Li5SeS2 (space group C2/m) by r2SCAN meta-GGA → ΔE_f -1.34 eV per atom
YGa2 intermetallic (space group I41/amd) by r2SCAN meta-GGA → calculated density 6.06 g/cm3, atomization energy per atom 4.03 eV per atom, density of states at the Fermi level 0.43 per eV per atom